We ran r²SCAN on diamond (space group Fd-3m) doped with 1.56 at.% substitutional indium on carbon sites (2.8×10²¹ atoms/cm³) (regularly spaced neutral dopants, constrained to the pristine r2SCAN cell, no SO coupling) (remark: not checked against measurements; the valence band edge is ill-defined) and found that its computed centroid of the lowest minority-spin in-gap impurity band above the VBM is 0.50 eV, its computed bottom of the lowest-lying minority-spin impurity band within the bandgap, relative to the VBM is 0.24 eV, its computed E_top − E_VBM of the lowest minority-spin in-gap impurity band is 1.29 eV, its fractional occupancy of the lowest in-gap impurity band in the minority spin channel is 97 %, its share on In of the lowest minority-spin impurity band in the gap is 28 % and its fraction of the lowest minority-spin in-gap impurity band localized on the neighbors of In is 38 %.

When As-doped HfS2 (P3̅m1), 1.04% As_S, 3.1×10²⁰ cm⁻³ (bulk layered material, ordered neutral dopants, lattice constants fixed at pristine r2SCAN+rVV10 values, SOC neglected) is calculated with LAK on r²SCAN+rVV10 geometries (remark: not checked against measurements; the valence band edge is ill-defined), the computed centroid of the lowest minority-spin in-gap impurity band above the VBM is 0.13 eV, the computed bottom of the lowest-lying minority-spin impurity band within the bandgap, relative to the VBM is 0.03 eV, the computed E_top − E_VBM of the lowest minority-spin in-gap impurity band is 0.24 eV, the fractional occupancy of the lowest in-gap impurity band in the minority spin channel is 100 %, the share on As of the lowest minority-spin impurity band in the gap is 28 % and the fraction of the lowest minority-spin in-gap impurity band localized on the neighbors of As is 17 %.

When 3C-SiC (F-43m) containing 1.5×10²¹ cm⁻³ of substitutional Cd_Si (3.12% of the Si sublattice) (regularly spaced neutral dopants, constrained to the pristine r2SCAN cell, no SO coupling) is calculated with LAK on r²SCAN geometries (remark: not checked against measurements; the valence band edge is ill-defined), the computed centroid of the lowest minority-spin in-gap impurity band above the VBM is 0.45 eV, the computed bottom of the lowest-lying minority-spin impurity band within the bandgap, relative to the VBM is 0.28 eV, the computed E_top − E_VBM of the lowest minority-spin in-gap impurity band is 0.90 eV, the fractional occupancy of the lowest in-gap impurity band in the minority spin channel is 92 %, the share on Cd of the lowest minority-spin impurity band in the gap is 21 % and the fraction of the lowest minority-spin in-gap impurity band localized on the neighbors of Cd is 43 %.